When trirutile Cr2WO6 is calculated with r2SCAN+rVV10, the calculated Eg^dir is 1.41 eV. We ran r2SCAN+D4 on Bi3AlO6 (R-3) and found that its atomic volume is 13.8 Å3/atom.